DFT results

| Formula | Space group | System | Method | Result |
|---|---|---|---|---|
| Nb2AlB3 | P6/mmm | wavelength: 633, thickness: 10 | r2SCAN meta-GGA | chroma C* 8; share of sunlight that a flat surface absorbs 38 %; share of daylight that a film 10 nm thick passes 30 %; width of the hyperbolic range of photon energy 0.00 eV |
| BaCoPtGe2 | I-4m2 | - | DFT (PBEsol) | volume 20.2 Å³/atom |
| Ca₂O | No. 166 | - | r2SCAN meta-GGA | energy of formation -1.96 eV/atom |
| Nb₂Be₃B | No. 187 | - | r2SCAN meta-GGA | energy of formation -0.43 eV/atom |
| SrCd3Ge | I4mm | - | anisotropic Eliashberg theory in PBEsol | superconducting temperature by anisotropic Eliashberg theory 0.0 K |
| NiGaSi2 | P3m1 | - | r2SCAN+rVV10 | difference between the highest and the lowest plasma frequency 5.29 eV |
| Ba₂Si | No. 62 | - | HSE06 hybrid DFT | calculated least direct gap 0.32 eV; density 4.34 g/cm³; energy above competing phases -33 meV/atom |
| Ca₃SbI₃ | No. 221 | - | HSE06 hybrid DFT | calculated least direct gap 2.06 eV |
| LaBrCl₂ | No. 11 | - | r2SCAN meta-GGA | electronic permittivity 3.83 |
| Ba₂NF | No. 59 | - | r2SCAN meta-GGA | energy of formation -1.95 eV/atom |
| Ca₂AcAsO₆ | No. 146 | - | DFT (PBEsol) | volume 12.8 Å³/atom |
| SrAl₂SiP | No. 156 | - | r2SCAN meta-GGA | net moment 0.00 μB/atom |
| LaNi₂H₅ | No. 35 | - | r2SCAN meta-GGA | density 5.79 g/cm³; energy above competing phases 50 meV/atom; cohesive energy 3.53 eV/atom; states at Fermi level 0.35 per eV per atom |
| CaYS₂ | No. 166 | - | r2SCAN meta-GGA | density 3.67 g/cm³; energy above competing phases 20 meV/atom; states at Fermi level 0.33 per eV per atom |
| YScS2 | R-3m | - | r2SCAN meta-GGA | density 4.24 g/cm³; energy above competing phases 21 meV/atom; cohesive energy 5.69 eV/atom; states at Fermi level 0.49 per eV per atom |
| Pd₃CuH₂ | No. 115 | - | PBEsol with the coupling to phonons | Sommerfeld coefficient γ 4.20 mJ/(mol K²) |
| CaCd₂P₂ | No. 164 | - | r2SCAN meta-GGA | energy of formation -0.72 eV/atom |
| La2O2Te | I4/mmm | - | HSE06 hybrid DFT | calculated least direct gap 3.08 eV |
| ZnTlAs | No. 194 | - | r2SCAN meta-GGA | energy of formation -0.16 eV/atom |
| K₂CaTiO₄ | No. 82 | wavelength: 1064 | crystal optics for second-harmonic generation (r2SCAN's bands, shifted to HSE06's gap) | walk-off of the best phase-matched direction at 1064 nm 0.1 degrees; birefringence at 1064 nm 0.025; shortest phase-matched harmonic 531 nm |
| LaCuSi | No. 187 | - | r2SCAN+rVV10 | net moment 0.00 μB/atom |
| Cu2MoTe4 | I-42m | - | an independent-particle absorption spectrum (r2SCAN+rVV10, shifted to HSE06's gap) | limiting solar efficiency of a film 100 nm thick 15.9 %; birefringence at 589 nm 0.122; refractive index at 589 nm 4.04; calculated height of the onset of absorption above the band gap 0.24 eV |
| CuAl₂SbSe₂ | No. 36 | - | r2SCAN meta-GGA | energy of formation -0.54 eV/atom |
| B20 CoGe | No. 198 | - | r2SCAN meta-GGA | root-mean-square Fermi velocity 1.39 10⁵ m/s |